DFT results

Formula  Space group  System  Theory  Remark  Result
PbTe  P63/mmc  +1.6% uniaxial strain along [11-20], other dimensions held  DFT-PBEsol  doubtful: the smearing may have much effect on the result  lowest optical phonon at the zone centre (negative if imaginary) 24.28 cm⁻¹
ZrSc7Bi4  I-42m  -  PET-OMat-S (machine-learned potential)  -  volume 24.9 Å³/atom